S55Ge45 glass
functional: r2SCAN+rVV10
remark: a learned potential made the glass; this method failed its lab check; its conductivities tend to be low
κAF(300 K): 0.251 W m⁻¹ K⁻¹
thermal diffusivity at room temperature: 0.164 mm²/s

amorphous Sn31Ge28In22Ga19 oxide
functional: r2SCAN+rVV10
remark: a learned potential made the glass; this method failed its lab check; its conductivities tend to be low
κAF(300 K): 0.728 W m⁻¹ K⁻¹
thermal diffusivity at room temperature: 0.303 mm²/s